First-principles data

Q: What does DFT (PBEsol) give for the band of the O-H stretch of OH bonded to Hf and Si (one mode per cell) at the reacting site after the step O-HfCl3* + MeNH2 → O-HfCl2(NHMe)* + HCl (earlier: HfCl4 binds at O-H and loses Cl as HCl) on hydroxylated (101) face of α-cristobalite SiO2 with 4.9 OH nm⁻² present as single silanols (1.6 nm² supercell) (remark: not checked against measurements; another conformer than in r2SCAN+rVV10; the product may have lower forms; rough, from few k-points)?
A: The total in-plane IR intensity per cell (both components added) is 180 km/mol.